Compound	Functional	Result
adsorbed CH₃N(C)CH₂CH₂NCH on Al/Ni-terminated NiAl(110)	rev-vdW-DF2	shortest bond from adsorbate C to surface Ni 1.93 Å; shortest bond from adsorbate C to surface Al 2.21 Å; shortest bond from adsorbate N to surface Al 1.92 Å; shortest bond from adsorbate N to surface Ni 2.11 Å; longest C-N bond length within the adsorbate 1.48 Å; C-C bond length within the adsorbate 1.54 Å
adsorbed CH₃C(CH)(CH₃)NH₂ on Ni(111)	rev-vdW-DF2	shortest bond from adsorbate C to surface Ni 1.91 Å; shortest bond from adsorbate H to surface Ni 1.81 Å; shortest bond from adsorbate N to surface Ni 2.01 Å; C-H bond length within the adsorbate 1.15 Å; longest C-C bond length within the adsorbate 1.54 Å; C-N bond length within the adsorbate 1.52 Å